## 4H-SiC in P63mc, B on C's site next to P on Si's site, 4H polytype, charge +1, spin 1/2, on the quasi-cubic site of C and the quasi-cubic site of Si, about C1 symmetry, nucleus: Si with 3 C at 1.88 to 1.90 Å and 1 B at 1.95 Å, 1.95 Å from the atom with the most spin
hybrid DFT (HSE06) results
remark: the isotropic part lacks core polarization
isotropic ²⁹Si hyperfine parameter A_iso: 19.4 MHz
²⁹Si anisotropic HFCC A_aniso (A∥ = A_iso + 2A_aniso): 0.38 MHz

## Pd2Si in P-62m, interstitial B, another low site, B next to 6 Pd and 2 Si, host Si displaced off the lattice sites, 1.06 Å from the nearest ideal Si site
DFT (r2SCAN) results
nearest B–Pd separation: 2.17 Å
nearest B–Si separation: 2.35 Å

## single Bi atom adsorbed on W(211)
transition-state theory on RPBE with PBEsol's prefactor results
remark: the same calculation in r2SCAN+rVV10 missed its lab check on barriers
Γ_hop per path in the easiest direction at 25 °C: 1.5e+07 s⁻¹
Γ_hop per path in the easiest direction at 100 °C: 1.4e+08 s⁻¹
Γ_hop per path in the easiest direction at 250 °C: 1.8e+09 s⁻¹
Γ_hop per path in the easiest direction at 400 °C: 7.6e+09 s⁻¹

## ZrSi2 in Cmcm, C trapped at a vacancy of Si, the lowest of the inequivalent Si sites, C next to 2 Si, including the vacancy's formation, C taken from diamond, removed Si referred to the pure element
RPBE on rescaled r2SCAN geometries results
remark: not checked against measurements
energy of solution ΔE_sol (ZPE not included): 2.02 eV

## TiN(111), with a full layer of NH in the places of the next N, F atom (in F2HN, which has no bond to the surface; bonded to N; one of 2 alike) of reacted NF3 (split into F2HN (with H from the slab, with no bond to the surface) and F (on Ti)), coverage 1.08 per nm²
r2SCAN ΔSCF on r2SCAN+rVV10 geometries results
remark: not checked against measurements; an idealized termination; other products may be lower
F 1s BE shift, initial-state part (adsorbate-free surface WF added, reference: F bonded to N in gas-phase NF3): -2.52 eV

## third saddle point along the neutral hydrolysis path of the Si-O bond of Si(OSiH3)(OH)2-OSiH3 (cluster model for SiO2) in water, 6 further explicit waters, in pure water, associative path; at this point: Si-O breaks
ωB97M-V/SMD//B3LYP-D4 results
Si–O(leaving group) Wiberg bond index: 0.23
central Si atomic charge (IAO): 1.90 e
leaving-oxygen IAO charge: -0.87 e

## amorphous indium-zinc oxide (1:3 In:Zn), O atom (bonded to 3 In and 1 Zn; 3.10 Å from the defect) at interstitial H (charge +1; as a hydroxyl; nearest metals Zn at 2.3 Å, Zn at 2.5 Å, In at 2.6 Å, In at 2.9 Å and Zn at 2.9 Å)
DFT (r2SCAN) results
remark: not checked against measurements; a learned potential made the glass; includes a lasting rearrangement of the glass; without the cell's charged background, about 0.2 eV higher per unit of positive charge; with the core hole its sign may differ
O 1s binding energy shift without final-state effects, relative to the O average in the defect-free film: -0.19 eV
defect-induced initial-state shift in the O 1s binding energy of the same atom: -0.21 eV

## amorphous gallium-zinc oxide (1:2 Ga:Zn), O atom (neighbours Ga at 1.88 Å (which has 4 O), Zn at 1.97 Å (4 O), Zn at 2.02 Å (4 O), Zn at 2.42 Å (5 O)), melt-quench model no. 7, without defects
HSE06 ΔSCF on r2SCAN geometries results
remark: not checked against measurements; a learned potential made the glass
O 1s chemical shift in binding energy, referenced to the average of all O sites in the defect-free film: -0.27 eV

## reaction Al(CH3CH(CH2)CH3)(Me-amd)* → Al(CH3CH(CH2)CH3)* + Me-amd* on Al/Cu-terminated θ-CuAl2(101), Me-amd: N,N'-dimethylacetamidinate
RPBE//rev-vdW-DF2 results
remark: DFT didn't follow the whole path
activation barrier relative to the adsorbed reactant: 0.77 eV

## amorphous indium-zinc oxide (5:1 In:Zn), O atom (neighbours In at 2.10 Å (which has 5 O), In at 2.12 Å (5 O), In at 2.30 Å (6 O), In at 2.31 Å (5 O); 2.43 Å from the defect) at an O vacancy (charge 0; the missing O was bonded to 4 In; nearest metals In at 1.9 Å, In at 2.3 Å, In at 2.5 Å, In at 2.7 Å and Zn at 3.1 Å), broadening = 1 eV, energy calibrated to expt. ZnO peak
r2SCAN with a full core hole results
remark: such values missed their lab check; a learned potential made the glass; it may ionize in a larger cell
O K-edge XANES onset energy at σ = 0.25 Mb: 531.34 eV
absorption-weighted mean photon energy ⟨E⟩ at the O K edge from 528 to 548 eV: 538.12 eV
X-ray absorption peak energy Ep (O K edge, 1st of 3 peaks): 533.0 eV
energy of the 2nd of 3 maxima in the oxygen K-edge X-ray absorption spectrum: 535.6 eV
O K-edge absorption peak energy (3rd of 3 peaks): 539.7 eV

## beta-trisilicon tetranitride in P63/m, titanium–magnesium defect pair (Ti_Si–Mg_Si), spin magnetic moments of 0 and 1 μB in charge states -2 and -3, respectively
HISS results
remark: the pair isn't bound at some charges; such barriers missed their lab check, and real ones can be far lower
Eb,n (classical, CC diagram, q = -2 before capture): 0.11 eV
Marcus activation energy for electron capture by the defect in charge state -2: 0.10 eV

## the first transition state in the aqueous cleavage of the Al-N bond of Al(OH)2(H2O)-NHAl(OH)2(H2O) (a cluster model of AlN) by HBr, 3 further explicit waters, etchant at 1 mol/L, its parts already together, a path on which the metal first binds the new group; at this point: Al-Br forms
B3LYP-D4/C-PCM results
distance between the central Al and the leaving N: 1.953 Å
magnitude of the imaginary wavenumber: 103 cm-1
aluminum–bromine separation along the forming bond: 2.996 Å
attack angle relative to the bond to the leaving group: 166 °

## gaseous TiCp(OMe)2, name: (cyclopentadienyl)dimethoxotitanium
binary-encounter-Bethe (BEB) theory on G0W0 levels//ωB97X-D3(BJ) results
remark: not checked against measurements
maximum total electron-impact ionization cross section: 26.0 Å²
electron impact energy at maximum σ_ion: 77 eV

## SiO2/4H-SiC stack with (0001) and (000-1) interfaces, O atom (bonded to 1 Si at 1.61 Å and 1 As at 1.83 Å with an angle of 114°; bonded to the added As; 3.0 Å into the amorphous SiO2 from the interface at the Si face (0001) of 4H-SiC) at a Si dangling bond (backed by three O) with As in place of the Si (charge 0; 4.7 Å into the amorphous SiO2 from the interface at the Si face (0001) of 4H-SiC) in a stack
r2SCAN ΔSCF on HSE06 geometries results
remark: atoms' shifts narrowly missed their lab check; one small model of the interface
O 1s chemical shift relative to the same atom in the absence of the defect: -0.58 eV

## bare GaAs(001)-c(4×4) (β structure), reaction CCl4(g) → CCl3* + Cl* (dissociative adsorption) at the two atoms of one dimer (bare As and bare As), dimer at the centre of its block, simulation cell of 1.28 nm²
rev-vdW-DF2//r2SCAN+rVV10 results
remark: not checked against measurements
adsorption energy prior to reaction, negative for binding: -0.38 eV
product energy referenced to the separated reactants: -0.18 eV

## shorted metal-ferroelectric-metal structure of Pca2_1 ZrO2(001) with Mo(110) as top and bottom electrodes, 8 cation planes thick, bcc Mo strained to fit the film, abrupt single-domain model, polarization counted from cubic fluorite, with 1 O removed for each outermost cation at its top interface, at the bottom electrode
RPBE on r2SCAN+rVV10 geometries results
remark: the same calculation in r2SCAN+rVV10 missed its lab check; includes any change in the interface's bonding
n-type Schottky barrier for P away from the electrode relative to P toward it: -0.10 eV

## zinc-blende indium monophosphide in F-43m, platinum-on-indium substitution, spin magnetic moments of 2 and 3 μB in charge states +1 and 0, respectively
HISS results
remark: the spin is unsure; such values missed their lab check
full width at half maximum of the emission band at 0 K for electron capture at charge +1: 0.15 eV

## 1T-HfS2 in P-3m1, Na on Hf's site
r2SCAN+rVV10 with HSE06 band edges results
remark: a further charge may be stable
q_min (lowest stable charge state): -3 e

## amorphous InGaZnO4, one Ne atom, at one cell's lowest site, centred 2.53 Å from the nearest atom of the undisturbed glass, closest contact Ne to O 2.62 Å, at rest
r2SCAN+rVV10 results
remark: a learned potential made the glass
largest harmonic wavenumber of the guest species with the host immobilized: 200 cm-1
2nd highest harmonic frequency from the guest-only partial Hessian: 130 cm-1
3rd highest harmonic frequency from the guest-only partial Hessian: 90 cm-1

## Ba- and W-codoped o-Hf0.5Zr0.5O2 (Pca2₁), Ba at 6.25% and W at 6.25% of the cation sublattice, stress-free, one Hf14Zr14Ba2W2O64 SQS, monodomain, 1 = long axis, 3 = polarization direction with fluorite as the nonpolar reference
r2SCAN+rVV10 results
remark: not checked against measurements; uncertain, as one strain is very soft
piezo coefficient d33: -4.1 pm/V
piezo coefficient d31: -11.1 pm/V
piezo coefficient d32: -1.8 pm/V
piezo coefficient d15: -7.1 pm/V
piezo coefficient d24: 11.0 pm/V

## (101)-oriented alpha-cristobalite SiO2 with a silanol number of 4.9 OH/nm2 (all single silanols), reaction Mg-O-H* + AlMe3 → Mg-O-AlMe2* + CH4 (next cycle's ligand exchange; following O-H* + MgCp2 → O-Mg(C5H5)* + CpH and then O-Mg(C5H5)* + H2O → O-Mg(OH)* + CpH; the grafted Mg is bonded to two O and one OH of the surface), simulation box cross-sectional area: 1.63 nm2
HSE06-D3(BJ)//r2SCAN+rVV10 results
remark: r2SCAN+rVV10 missed its lab check on barriers; other bonds change too; the reference surface relaxed to a lower form; the starting fragment isn't quite the equation's; the surface rearranged as it relaxed
E_act (adsorbed reactants → TS): 1.19 eV

## Al(CH3CH(CH2)CH3)2(iPr-amd) adsorbed on Al/Cu-terminated η2-CuAl(001) (axes b < c < a), iPr-amd: N,N'-diisopropylacetamidinate
r2SCAN+rVV10//rev-vdW-DF2 results
remark: the same calculation in rev-vdW-DF2 missed its lab check on binding energies; some starts fell apart, so it may be short-lived
harmonic Gibbs free energy of adsorption at 10 Pa and 200 °C: 0.30 eV
harmonic Gibbs free energy of adsorption at 10 Pa and 300 °C: 0.67 eV
harmonic Gibbs free energy of adsorption at 10 Pa and 400 °C: 1.03 eV

## bare Cu(111), C atom (bonded to H, 2 C and In; one of 3 alike) of intact adsorbed InCp, coverage 1.14 per nm²
r2SCAN ΔSCF on r2SCAN+rVV10 geometries results
remark: its lab check passed, but had no case like this; a charge-transfer final state, so the main line may lie higher
C 1s core-level binding energy relative to EF (calibrated against one experimental peak): 284.50 eV

## Zr interstitial in a-Ru50Zr50, largest interstitial voids as initial sites, relaxed, arithmetic mean over sites
RPBE on r2SCAN geometries results
remark: the same calculation in r2SCAN missed its lab check; a learned potential made the glass; other atoms move most in some hops; single hops understate the barrier to diffusion
lowest single-hop migration barrier: 1.09 eV